Relaxed structures from a DFT study of interstitial O near the interface of orthorhombic Hf0.5Zr0.5O2(100) on amorphous SiO2

They can include metastable forms and reference structures, such as a clean host or a free molecule. Learned potentials proposed many of the starting structures, and made any amorphous part.

A periodic cell (Hf25O175Si37Zr25, charge +1, net moment 1 μB), relaxed in r2SCAN:
262
Lattice="11.3069 0 0 0.0483 11.343 0 0 0 25.8547" pbc="T T T"
O 2.819 6.052 0.029
O 11.102 10.327 0.031
O 4.592 8.013 0.107
O 0.33 6.853 0.248
O 5.05 10.602 0.194
O 6.784 1.132 0.255
O 9.329 1.98 0.295
O 7.045 8.923 0.267
O 2.37 10.81 0.3
O 4.876 4.279 0.477
Zr 9.086 4.192 0.94
Hf 1.055 5.025 0.919
Zr 2.413 1.91 0.986
Zr 4.567 6.078 1.206
Zr 11.285 8.657 1.179
Hf 10.475 0.683 1.441
Hf 5.888 2.875 1.372
Hf 8.18 7.494 1.361
Hf 3.582 9.611 1.43
Zr 6.877 10.773 1.402
O 8.845 10.798 1.743
O 4.238 1.677 1.837
O 10.901 3.773 1.833
O 6.507 6.351 1.806
O 1.909 8.472 1.772
O 7.688 3.401 2.421
O 2.012 3.496 2.437
O 0.95 1.157 2.479
O 9.888 8 2.53
O 3.222 5.659 2.595
O 8.828 5.717 2.564
O 5.333 10.2 2.564
O 4.175 7.994 2.712
O 11.067 10.292 2.689
O 6.49 1.121 2.786
O 0.686 6.214 2.894
O 7.478 8.802 2.939
O 3.006 10.809 3.043
O 9.793 1.688 3.115
O 5.311 4.023 3.086
Zr 0.257 2.937 3.632
Zr 7.029 5.181 3.649
Zr 2.395 7.373 3.626
Zr 4.668 0.65 3.73
Zr 9.288 9.768 3.732
Hf 7.973 1.905 4.038
Hf 3.436 4.152 4.002
Hf 10.276 6.372 4
Hf 5.673 8.657 4.041
Hf 1.225 10.976 4.031
O 3.465 2.069 4.475
O 10.312 4.315 4.497
O 5.835 6.6 4.479
O 1.257 8.863 4.469
O 8.091 11.175 4.524
O 9.574 8.157 5.044
O 0.489 1.366 5.052
O 7.299 3.64 5.069
O 2.761 5.88 5.087
O 5.053 10.421 5.095
O 1.67 3.633 5.231
O 8.472 5.9 5.219
O 6.159 1.374 5.334
O 3.957 8.148 5.294
O 10.732 10.449 5.275
O 4.665 4.316 5.73
O 0.197 6.586 5.682
O 6.981 8.885 5.687
O 2.468 11.15 5.727
O 9.157 2.08 5.774
Zr 2.299 1.882 6.318
Zr 9.098 4.157 6.319
Zr 4.569 6.405 6.312
Zr 0.081 8.683 6.283
Zr 6.855 10.97 6.326
Hf 10.358 0.698 6.641
Hf 8.126 7.479 6.611
Hf 3.649 9.745 6.648
Hf 5.844 2.958 6.689
Hf 1.353 5.197 6.661
O 6.431 6.286 7.112
O 1.924 8.61 7.126
O 4.136 1.791 7.198
O 10.949 4.03 7.161
O 8.684 10.884 7.177
O 0.825 1.183 7.612
O 9.9 8.002 7.638
O 7.62 3.493 7.731
O 3.131 5.719 7.687
O 5.419 10.284 7.691
O 11.034 10.27 7.832
O 8.78 5.746 7.851
O 4.273 8.038 7.885
O 6.532 1.214 7.978
O 1.991 3.45 7.95
O 0.743 6.317 8.339
O 7.516 8.602 8.338
O 9.765 1.804 8.43
O 5.226 4.01 8.434
O 3.065 10.87 8.393
Zr 6.941 5.277 8.942
Zr 2.505 7.478 8.905
Zr 9.219 9.782 8.906
Zr 4.753 0.691 8.993
Zr 0.18 2.936 8.975
Hf 10.211 6.472 9.201
Hf 1.214 10.871 9.16
Hf 5.699 8.752 9.317
Hf 7.932 1.978 9.37
Hf 3.417 4.081 9.386
O 1.194 8.809 9.644
O 5.683 6.655 9.692
O 10.305 4.403 9.831
O 3.526 2.014 10.015
O 8.278 11.32 9.975
O 0.633 1.262 10.116
O 9.607 8.201 10.243
O 2.718 5.868 10.271
O 5.14 10.51 10.283
O 7.296 3.747 10.418
O 8.407 6.025 10.413
O 10.709 10.428 10.373
O 6.184 1.499 10.638
O 3.891 8.253 10.559
O 1.597 3.586 10.658
O 11.31 6.586 11.033
O 7.024 8.992 10.953
O 4.659 4.343 11.068
O 2.225 10.863 11.131
O 9.159 2.244 11.153
Zr 2.167 1.58 11.547
Zr 9.034 4.32 11.513
Zr 4.442 6.452 11.48
Zr 0.148 8.713 11.465
Hf 9.987 0.445 11.689
Zr 6.743 10.997 11.704
Hf 1.214 5.3 11.889
Hf 8.24 7.603 11.859
Hf 5.886 3.072 12.129
O 6.383 6.425 12.164
O 1.847 8.253 12.286
Hf 3.356 9.562 12.329
O 10.852 4.015 12.548
O 0.259 1.503 12.611
O 8.467 11.142 12.617
O 3.003 5.814 12.862
O 9.902 8.215 12.893
O 3.462 0.941 12.975
O 8.772 5.844 13.004
O 10.985 10.361 12.961
O 5.196 10.386 13.108
O 6.071 1.287 13.152
O 7.434 3.841 13.224
O 4.613 7.776 13.208
O 1.867 3.265 13.321
Si 0.247 2.877 13.446
O 7.296 8.328 13.548
O 4.498 3.402 13.582
Si 6.109 7.281 13.589
Si 4.796 0.494 13.804
O 0.797 5.862 13.815
Si 10.357 9.302 14.037
Si 7.802 5.177 14.15
O 2.718 9.869 14.195
Si 3.146 3.487 14.426
Si 2.282 6.114 14.36
O 6.49 6.056 14.629
O 0.33 8.72 14.816
O 10.95 2.613 14.873
O 9.227 9.612 15.149
O 2.884 4.869 15.211
O 2.562 7.436 15.213
Si 1.898 8.919 15.195
O 4.75 0.622 15.427
O 2.855 2.314 15.505
O 8.698 4.938 15.463
O 0.351 0.218 15.969
Si 11.037 1.685 16.2
Si 4.092 1.772 16.395
O 9.553 7.315 16.385
O 5.069 3.074 16.546
Si 9.236 8.896 16.62
O 9.512 1.462 16.682
Si 9.443 5.73 16.676
O 1.81 9.511 16.718
O 10.837 4.965 16.992
Si 0.558 10.437 17.156
O 0.559 2.568 17.27
O 7.516 2.993 17.363
O 7.802 9.06 17.408
O 10.471 9.611 17.416
Si 6.047 3.497 17.762
O 3.67 1.327 17.902
Si 8.726 2.114 17.933
Si 11.126 3.769 18.065
O 6.1 5.086 18.105
O 8.66 5.536 18.055
O 0.88 11.274 18.505
O 9.786 3.081 18.703
O 8.106 0.935 18.835
Si 7.356 5.728 18.944
Si 7.12 8.825 18.889
O 5.559 2.671 19.066
O 0.768 4.3 19.233
O 5.518 9.008 19.22
O 7.318 7.286 19.292
Si 4.253 1.766 19.372
O 1.374 6.871 19.673
O 7.893 9.832 19.882
Si 0.374 10.91 19.994
Si 8.548 11.291 20.049
O 10.126 11.178 20.14
O 4.688 0.45 20.183
O 0.65 9.343 20.156
O 7.511 4.911 20.319
Si 1.185 5.391 20.31
O 3.299 2.592 20.413
O 3.168 8.668 20.482
Si 1.636 8.177 20.602
Si 4.776 8.723 20.654
O 2.596 5.018 20.986
O 1.053 0.46 21.11
O 5.093 4.314 21.181
O 8.002 0.594 21.419
Si 3.586 3.842 21.437
O 5.268 7.348 21.366
O 0.077 5.497 21.505
Si 6.64 4.458 21.59
Si 4.699 0.078 21.769
O 5.153 9.862 21.752
O 7.28 3.088 22.108
O 1.157 7.806 22.124
O 3.268 0.298 22.438
Si 7.252 1.527 22.457
Si 1.706 0.626 22.56
O 5.729 1.018 22.582
Si 0.407 6.489 22.742
O 6.649 5.589 22.751
Si 5.571 6.784 22.851
O 3.449 3.595 23.044
O 1.438 2.108 23.166
O 4.202 6.314 23.588
O 10.41 6.76 23.644
O 1.576 5.852 23.676
O 1.135 10.931 23.656
O 8.08 1.393 23.845
O 6.249 7.904 23.808
Si 2.538 2.831 24.147
Si 2.817 6.624 24.366
O 2.529 8.262 24.409
O 5.263 10.228 24.646
O 3.33 1.741 25.03
Si 5.785 8.723 25.091
Si 10.164 6.507 25.244
Si 1.069 11.123 25.241
Si 7.934 1.959 25.318
O 1.881 3.602 25.491
O 10.663 4.855 25.519
O 7.419 3.467 25.635
O 0.605 1.26 25.8
O 8.617 5.969 25.802
O 9.644 8.061 25.825

A periodic cell (Hf25O175Si37Zr25, charge +2), relaxed in r2SCAN:
262
Lattice="11.3069 0 0 0.0483 11.343 0 0 0 25.8547" pbc="T T T"
O 9.732 7.95 0.01
O 2.978 5.979 0.124
O 11.252 10.247 0.087
O 6.821 0.982 0.218
O 4.985 7.663 0.213
O 7.307 8.817 0.208
O 9.345 1.909 0.279
O 0.423 6.785 0.297
O 2.549 11.008 0.259
O 4.604 3.835 0.435
Zr 9.155 4.109 0.961
Hf 1.137 5.022 1.038
Hf 3.571 9.336 1.035
Zr 2.344 1.833 1.098
Zr 11.314 8.566 1.231
Zr 6.858 10.588 1.315
Hf 10.455 0.592 1.446
Hf 5.98 2.623 1.431
Zr 4.613 5.987 1.402
Hf 8.246 7.359 1.359
O 4.223 1.501 1.73
O 8.821 10.737 1.742
O 6.612 6.12 1.772
O 10.962 3.69 1.853
O 1.907 8.454 1.872
O 5.282 10.031 2.411
O 0.941 1.066 2.467
O 2.037 3.346 2.489
O 7.697 3.266 2.471
O 3.083 5.542 2.602
O 8.894 5.582 2.571
O 4.202 7.783 2.602
O 9.888 7.908 2.564
O 11.038 10.217 2.703
O 6.433 1.014 2.768
O 5.237 4.074 2.853
O 0.67 6.156 2.909
O 7.465 8.691 2.889
O 2.979 10.694 2.982
O 9.797 1.599 3.112
Zr 4.55 0.453 3.648
Zr 7.076 5.083 3.647
Zr 2.416 7.327 3.649
Zr 0.225 2.841 3.681
Zr 9.28 9.677 3.742
Hf 3.432 4.064 4.032
Hf 10.285 6.303 4.041
Hf 5.672 8.567 3.975
Hf 1.245 10.853 4.016
Hf 7.955 1.785 4.067
O 3.518 1.989 4.438
O 5.82 6.498 4.406
O 10.328 4.239 4.516
O 1.235 8.774 4.487
O 8.082 11.074 4.507
O 0.511 1.259 5.043
O 5.074 10.314 5.034
O 7.281 3.544 5.058
O 2.761 5.798 5.098
O 9.566 8.078 5.063
O 1.685 3.54 5.235
O 8.465 5.815 5.205
O 3.938 8.07 5.219
O 10.724 10.363 5.285
O 6.206 1.273 5.359
O 6.966 8.777 5.633
O 4.701 4.235 5.677
O 0.198 6.51 5.699
O 2.518 11.079 5.68
O 9.183 2.006 5.752
Zr 2.313 1.792 6.316
Zr 9.1 4.077 6.333
Zr 4.575 6.333 6.292
Zr 0.07 8.614 6.312
Zr 6.857 10.873 6.319
Hf 10.369 0.62 6.649
Hf 8.12 7.41 6.614
Hf 3.659 9.666 6.632
Hf 5.859 2.862 6.686
Hf 1.363 5.123 6.678
O 6.431 6.205 7.082
O 1.936 8.549 7.111
O 4.141 1.724 7.181
O 10.95 3.966 7.16
O 8.688 10.816 7.163
O 0.844 1.109 7.61
O 9.896 7.935 7.646
O 7.629 3.416 7.723
O 3.152 5.647 7.679
O 5.411 10.219 7.668
O 8.778 5.679 7.842
O 4.29 7.964 7.839
O 11.037 10.208 7.845
O 1.992 3.386 7.942
O 6.529 1.147 7.992
O 0.756 6.261 8.334
O 7.509 8.554 8.3
O 9.771 1.742 8.418
O 5.233 3.942 8.414
O 3.066 10.8 8.364
Zr 6.94 5.208 8.937
Zr 2.517 7.426 8.896
Zr 9.213 9.731 8.918
Zr 4.754 0.631 8.997
Zr 0.181 2.88 8.982
Hf 10.216 6.413 9.202
Hf 1.227 10.818 9.173
Hf 5.704 8.697 9.308
Hf 7.937 1.919 9.379
Hf 3.426 4.026 9.377
O 1.211 8.759 9.641
O 5.696 6.601 9.669
O 10.307 4.351 9.82
O 3.525 1.961 9.99
O 8.278 11.27 9.958
O 0.619 1.209 10.13
O 9.613 8.15 10.236
O 2.727 5.819 10.258
O 5.148 10.454 10.277
O 7.301 3.699 10.419
O 8.414 5.976 10.406
O 10.715 10.376 10.378
O 3.897 8.197 10.523
O 6.189 1.448 10.648
O 1.605 3.541 10.639
O 7.044 8.953 10.916
O 11.316 6.543 11.023
O 9.173 2.204 11.15
O 4.666 4.296 11.054
O 2.26 10.835 11.125
Zr 2.182 1.55 11.547
Zr 9.04 4.283 11.519
Zr 4.452 6.405 11.463
Zr 0.153 8.665 11.468
Hf 10.029 0.417 11.693
Zr 6.754 10.956 11.712
Hf 1.237 5.269 11.882
Hf 8.254 7.569 11.851
Hf 5.904 3.044 12.146
O 6.388 6.41 12.149
O 1.857 8.222 12.28
Hf 3.373 9.517 12.334
O 10.869 3.997 12.527
O 0.284 1.489 12.637
O 8.488 11.11 12.593
O 3.018 5.811 12.854
O 9.904 8.203 12.895
O 3.493 0.981 12.97
O 8.78 5.826 13.002
O 11.011 10.338 12.957
O 5.19 10.389 13.117
O 6.103 1.271 13.167
O 7.45 3.832 13.238
O 4.617 7.776 13.173
O 1.897 3.287 13.284
Si 0.282 2.882 13.441
O 7.294 8.33 13.516
O 4.532 3.424 13.59
Si 6.111 7.278 13.568
Si 4.809 0.503 13.814
O 0.806 5.867 13.792
Si 10.36 9.296 14.038
Si 7.808 5.18 14.16
O 2.709 9.874 14.177
Si 2.285 6.132 14.349
Si 3.163 3.514 14.409
O 6.485 6.06 14.612
O 0.328 8.716 14.827
O 11.029 2.691 14.89
O 9.234 9.639 15.142
O 2.891 4.89 15.199
O 2.562 7.455 15.204
Si 1.893 8.937 15.198
O 4.757 0.665 15.435
O 2.854 2.341 15.484
O 8.685 4.997 15.492
O 0.373 0.296 15.996
Si 11.064 1.766 16.219
Si 4.092 1.827 16.387
O 9.531 7.375 16.431
O 5.047 3.149 16.544
O 9.513 1.572 16.627
Si 9.242 8.966 16.635
Si 9.415 5.791 16.717
O 1.813 9.558 16.71
O 10.809 5.023 17.022
Si 0.578 10.501 17.167
O 0.551 2.637 17.326
O 7.489 3.083 17.334
O 7.817 9.171 17.424
O 10.483 9.688 17.418
Si 6.027 3.591 17.756
O 3.654 1.402 17.895
Si 8.698 2.187 17.876
Si 11.087 3.834 18.102
O 6.087 5.172 18.139
O 8.637 5.596 18.104
O 0.915 11.328 18.524
O 8.069 0.968 18.719
O 9.739 3.127 18.704
Si 7.12 8.94 18.895
Si 7.332 5.828 18.986
O 5.532 2.774 19.065
O 5.508 9.131 19.182
O 0.679 4.39 19.296
O 7.305 7.396 19.293
Si 4.221 1.877 19.355
O 1.219 7.01 19.66
O 7.885 9.949 19.907
Si 8.479 0.08 19.997
Si 0.35 11.024 20.004
O 10.065 0.029 20.118
O 4.652 0.574 20.184
O 0.555 9.458 20.213
Si 1.2 5.518 20.286
O 3.252 2.711 20.385
O 7.466 5.062 20.4
O 3.11 8.78 20.398
Si 1.573 8.295 20.589
Si 4.721 8.837 20.588
O 2.732 5.24 20.706
O 1.06 0.535 21.15
O 7.97 0.849 21.303
Si 3.545 4.014 21.327
O 5.095 4.335 21.272
O 5.215 7.468 21.315
Si 6.615 4.623 21.689
O 0.308 5.506 21.65
O 5.111 9.959 21.704
Si 4.712 0.179 21.751
O 1.172 7.93 22.126
O 7.269 3.274 22.273
Si 7.253 1.679 22.441
O 3.308 0.384 22.494
Si 1.733 0.609 22.592
O 5.746 1.105 22.583
O 6.539 5.792 22.817
Si 0.531 6.606 22.82
Si 5.506 7.042 22.847
O 3.149 3.899 22.918
O 1.482 2.039 23.331
O 4.136 6.695 23.627
O 10.468 6.732 23.672
O 6.2 8.242 23.713
O 1.192 10.877 23.666
O 8.097 1.421 23.808
O 1.665 6.184 23.883
Si 2.47 3.053 24.084
Si 2.884 6.948 24.641
O 3.726 2.127 24.845
O 4.821 3.077 25.067
O 2.71 8.474 25.162
Si 5.915 8.684 25.215
Si 7.944 1.885 25.312
Si 10.254 6.419 25.257
Si 1.153 11.085 25.253
O 1.903 3.547 25.543
O 10.749 4.79 25.572
O 5.254 10.107 25.636
O 7.387 3.365 25.733
O 0.634 1.218 25.795
O 8.687 5.861 25.787

A periodic cell (Hf25O175Si37Zr25, charge +2), relaxed in r2SCAN:
262
Lattice="11.3069 0 0 0.0483 11.343 0 0 0 25.8547" pbc="T T T"
O 2.857 6.029 0.029
O 9.7 8.012 0.014
O 11.19 10.276 0.066
O 6.73 1.104 0.18
O 0.424 6.864 0.18
O 4.779 7.737 0.225
O 9.3 1.929 0.315
O 7.199 8.854 0.267
O 4.86 4.183 0.398
O 2.406 10.933 0.389
Zr 2.413 1.9 0.991
Zr 9.102 4.163 0.965
Hf 1.079 5.035 0.995
Zr 11.31 8.601 1.228
Zr 4.629 5.913 1.279
Zr 6.873 10.752 1.299
Hf 5.9 2.837 1.357
Hf 8.222 7.431 1.398
Hf 3.642 9.547 1.359
Hf 10.467 0.648 1.463
O 1.958 8.468 1.731
O 8.809 10.773 1.741
O 4.252 1.633 1.801
O 6.565 6.262 1.837
O 10.918 3.741 1.852
O 7.675 3.374 2.437
O 0.954 1.122 2.483
O 2.014 3.457 2.464
O 5.364 10.161 2.477
O 3.133 5.639 2.571
O 8.872 5.662 2.585
O 9.895 7.971 2.568
O 4.185 7.982 2.737
O 11.045 10.27 2.701
O 6.497 1.087 2.752
O 0.661 6.244 2.859
O 5.268 4.106 2.991
O 7.492 8.719 2.974
O 3.038 10.752 3.021
O 9.792 1.663 3.119
Zr 2.427 7.373 3.637
Zr 4.665 0.606 3.699
Zr 0.255 2.9 3.651
Zr 7.054 5.164 3.665
Zr 9.275 9.737 3.75
Hf 7.962 1.872 4.039
Hf 3.424 4.138 4.006
Hf 10.288 6.357 4.031
Hf 5.694 8.632 4.034
Hf 1.248 10.943 4.015
O 3.498 2.052 4.456
O 10.339 4.3 4.517
O 5.838 6.58 4.483
O 1.255 8.841 4.451
O 8.091 11.152 4.529
O 0.506 1.332 5.051
O 7.294 3.611 5.066
O 2.767 5.864 5.079
O 9.578 8.138 5.07
O 5.073 10.393 5.066
O 1.684 3.607 5.239
O 8.479 5.879 5.229
O 6.167 1.351 5.325
O 3.958 8.126 5.303
O 10.742 10.428 5.28
O 4.679 4.297 5.71
O 0.218 6.576 5.687
O 6.985 8.866 5.704
O 2.495 11.131 5.706
O 9.17 2.063 5.767
Zr 2.315 1.857 6.316
Zr 9.107 4.131 6.328
Zr 4.583 6.386 6.314
Zr 0.085 8.674 6.293
Zr 6.862 10.953 6.327
Hf 10.37 0.681 6.641
Hf 8.133 7.466 6.626
Hf 3.662 9.729 6.645
Hf 5.852 2.938 6.685
Hf 1.363 5.178 6.668
O 6.439 6.275 7.118
O 1.932 8.609 7.127
O 4.147 1.778 7.194
O 10.957 4.023 7.168
O 8.693 10.871 7.178
O 0.839 1.169 7.61
O 7.627 3.479 7.732
O 3.14 5.707 7.684
O 9.911 7.993 7.651
O 5.425 10.274 7.691
O 11.043 10.261 7.84
O 8.788 5.733 7.86
O 4.281 8.027 7.892
O 6.539 1.203 7.98
O 2 3.438 7.95
O 0.753 6.31 8.34
O 9.773 1.796 8.428
O 5.235 4.004 8.424
O 7.525 8.596 8.353
O 3.074 10.863 8.385
Zr 6.947 5.264 8.945
Zr 2.511 7.471 8.904
Zr 9.228 9.781 8.913
Zr 4.762 0.682 8.997
Zr 0.188 2.93 8.979
Hf 10.222 6.464 9.207
Hf 1.228 10.87 9.163
Hf 5.705 8.746 9.32
Hf 7.941 1.971 9.373
Hf 3.428 4.075 9.382
O 5.698 6.654 9.697
O 1.21 8.807 9.658
O 10.319 4.402 9.836
O 3.538 2.01 10.007
O 8.286 11.314 9.978
O 0.641 1.258 10.119
O 2.731 5.865 10.269
O 9.615 8.199 10.251
O 5.143 10.502 10.298
O 7.306 3.743 10.423
O 8.419 6.02 10.42
O 10.721 10.426 10.38
O 6.195 1.495 10.644
O 3.896 8.249 10.565
O 1.612 3.583 10.653
O 11.329 6.595 11.034
O 7.029 8.99 10.968
O 4.671 4.342 11.064
O 2.253 10.872 11.126
O 9.172 2.244 11.154
Zr 2.186 1.584 11.546
Zr 9.043 4.32 11.522
Zr 4.456 6.446 11.479
Zr 0.147 8.719 11.472
Hf 10.007 0.453 11.692
Zr 6.754 11.005 11.718
Hf 1.232 5.3 11.881
Hf 8.254 7.597 11.855
Hf 5.902 3.081 12.139
O 6.394 6.43 12.172
O 1.866 8.274 12.291
Hf 3.391 9.577 12.315
O 10.871 4.027 12.534
O 0.281 1.51 12.613
O 8.482 11.151 12.619
O 3.011 5.835 12.86
O 9.901 8.225 12.9
O 3.481 0.963 12.98
O 8.787 5.852 13.015
O 10.99 10.364 12.966
O 5.205 10.405 13.134
O 6.089 1.3 13.161
O 7.448 3.855 13.238
O 4.624 7.791 13.204
O 1.883 3.29 13.31
Si 0.267 2.892 13.434
O 7.298 8.348 13.546
O 4.514 3.428 13.584
Si 6.114 7.289 13.592
Si 4.81 0.521 13.822
O 0.803 5.892 13.802
Si 10.35 9.313 14.047
Si 7.819 5.191 14.168
O 2.702 9.88 14.173
Si 3.157 3.515 14.422
Si 2.287 6.141 14.358
O 6.506 6.078 14.637
O 0.325 8.732 14.823
O 10.959 2.651 14.856
O 2.889 4.897 15.206
O 2.561 7.463 15.215
Si 1.89 8.941 15.199
O 9.217 9.629 15.153
O 4.763 0.671 15.443
O 2.864 2.347 15.503
O 8.702 4.973 15.492
O 0.336 0.248 15.958
Si 11.027 1.718 16.178
Si 4.104 1.831 16.404
O 9.541 7.351 16.409
O 5.067 3.145 16.55
O 9.491 1.52 16.631
Si 9.227 8.933 16.637
Si 9.441 5.767 16.711
O 1.809 9.556 16.712
O 10.836 5.001 17.018
Si 0.552 10.479 17.155
O 0.553 2.589 17.252
O 7.511 3.069 17.349
O 7.8 9.115 17.434
O 10.469 9.652 17.415
Si 6.049 3.585 17.759
O 3.681 1.407 17.916
Si 8.71 2.16 17.891
Si 11.126 3.781 18.061
O 6.112 5.17 18.114
O 8.671 5.59 18.103
O 0.864 11.321 18.505
O 9.779 3.096 18.689
O 8.083 0.957 18.752
Si 7.09 8.892 18.904
Si 7.358 5.799 18.978
O 5.561 2.784 19.08
O 0.788 4.273 19.231
O 5.474 9.054 19.194
O 7.313 7.359 19.327
Si 4.269 1.862 19.378
O 1.308 6.871 19.631
O 7.811 9.927 19.913
Si 8.461 0.031 20.014
Si 0.332 10.934 19.982
O 0.592 9.359 20.098
O 10.085 11.217 20.122
O 4.725 0.548 20.177
Si 1.171 5.393 20.288
O 3.322 2.672 20.44
O 7.492 4.982 20.362
Si 1.56 8.184 20.55
O 3.101 8.67 20.456
Si 4.708 8.786 20.616
O 2.596 5.092 20.979
O 1.012 0.437 21.137
O 7.988 0.796 21.333
O 5.085 4.429 21.283
O 5.238 7.436 21.357
Si 3.58 3.923 21.464
O 0.065 5.457 21.491
Si 6.639 4.586 21.662
O 5.06 9.925 21.72
Si 4.69 0.156 21.75
O 1.037 7.813 22.057
O 7.224 3.213 22.242
O 3.262 0.404 22.419
Si 7.242 1.622 22.457
Si 1.689 0.657 22.566
O 5.747 1.029 22.609
Si 0.37 6.479 22.704
O 6.697 5.788 22.773
Si 5.59 6.958 22.849
O 3.382 3.668 23.07
O 1.389 2.136 23.17
O 1.584 5.877 23.629
O 4.248 6.337 23.565
O 10.399 6.709 23.648
O 1.189 10.948 23.696
O 8.103 1.411 23.82
O 6.063 8.194 23.798
O 2.715 8.214 24.025
Si 2.494 2.849 24.156
Si 2.868 6.461 24.36
O 3.066 9.169 24.803
O 3.289 1.738 25.005
Si 7.929 1.943 25.303
Si 10.205 6.48 25.258
Si 5.799 8.709 25.294
Si 1.096 11.154 25.279
O 1.874 3.612 25.519
O 10.7 4.855 25.582
O 7.425 3.445 25.654
O 5.176 10.165 25.708
O 0.57 1.272 25.814
O 8.643 5.935 25.81
